First-principles data

Calculations on the O(i)–Al(Ga) center in β-gallium sesquioxide (charge +1, spin 1/2, on the Ga site with 6 O at a mean 2.00 Å, about C1 symmetry, nucleus: Ga with 6 O at 1.91 to 2.09 Å, 2.91 Å from the atom with the most spin) with r2SCAN on HSE06 geometries yield a CQ(⁶⁹Ga) of -13.2 MHz and a Voronoi atomic spin population ρ of -0.003 electrons.